Calculated properties

Crystal, Symmetry, System, Method, Result
BiSbSTe2, Cm, +2% uniaxial deformation along [010], rVV10, lowest optical-branch frequency at the BZ center (negative for an imaginary mode) -34.80 cm-1
ordered CaGa2Se3.5S0.5, Pm, -, DFT-r2SCAN, S–neighbour distance averaged over the 2 closest atoms 2.311 Å; Se–neighbour distance averaged over the 2 closest atoms 2.420 Å